Computed values

| Formula | Space group | Case | Method | Density of states within about 0.4 eV of the Fermi level [states/eV per atom] |
|---|---|---|---|---|
| La8Bi3Te4Se | R-3m | I substituting for Te (site 2 of 2), 1 in 8 | PBEsol | 0.578 |
| Zr2Ti5NiSi8 | Pm | neutral Zr monovacancy (V(Zr)) (5-fold site), 32-atom cell | r2SCAN | 0.542 |